beta-Si3N4 [P63/m], O on N's site next to O on N's site, in its lowest form at each charge; r2SCAN (remark: not checked against measurements); defect relaxation volume for q = 0 7.3 Å^3; strain derivative of the formation energy in charge state 0 under tensile biaxial strain in the (001) plane -223 meV/%; strain sensitivity of the defect formation energy under [100] uniaxial tensile stress, signed minimum over orientations (q = 0) -83 meV/%; maximum ∂E_form/∂ε over orientations, uniaxial tension along [100] with lateral relaxation, charge state 0 -49 meV/%
gold (Au) [No. 225], scandium replacing gold at the intrinsic stacking fault on the (111) plane; r2SCAN (VASP); V_rel (far from the fault) 2.0 Å^3
Al2Sc [No. 227], interstitial N; r2SCAN; relaxation volume in a 192-site supercell 8.1 Å^3; minimum interatomic distance between the defect atom and Al 1.88 angstrom
A-type lanthana, Ti substitutional on La, ground-state structure at each charge state q; HSE06 (remark: not checked against measurements); defect relaxation volume for q = 0 -3.2 Å^3
cubic Y2O3 [Ia-3], F on O's site next to F on O's site, in its lowest form at each charge; HSE06 (remark: not checked against measurements); defect relaxation volume for q = 0 5.6 Å^3; lowest (most negative or least positive) strain derivative of the formation energy among defect orientations, (001) biaxial tension, q = 0 -67 meV/%; maximum dE_f/dε over defect orientations for biaxial tensile strain in the (001) plane, charge state 0 -43 meV/%; strain sensitivity of the defect formation energy under [110] uniaxial tensile stress, signed minimum over orientations (q = 0) -35 meV/%; maximum ∂E_form/∂ε over orientations, uniaxial tension along [110] with lateral relaxation, charge state 0 -10 meV/%
zinc-blende ZnS [F-43m], N on S's site, in its lowest form at each charge; r2SCAN (remark: not checked against measurements); defect relaxation volume for q = 0 -10.5 Å^3; strain derivative of the formation energy in charge state 0 under tensile biaxial strain in the (001) plane 41 meV/%; strain sensitivity of the defect formation energy under [110] uniaxial tensile stress, signed minimum over orientations (q = 0) 19 meV/%; maximum ∂E_form/∂ε over orientations, uniaxial tension along [110] with lateral relaxation, charge state 0 23 meV/%
Mo5Si3 [I4/mcm], off-center Cl on Mo's site, the 4b Mo site; r2SCAN; relaxation volume in a 192-site supercell 3.1 Å^3; minimum interatomic distance between the defect atom and Mo 2.38 angstrom; Cl defect-atom offset from the site center, Δr 0.90 angstrom; Bader charge on the Cl point-defect atom -0.80 e
zinc-blende InP [F-43m], interstitial Li, in the lowest form on its migration path; r2SCAN (remark: this method missed its lab check); relaxation volume at charge +1, Fermi level at the top of the valence band 8.5 Å^3; relaxation volume of the defect with charge +1, electron chemical potential at the CBM 22.1 Å^3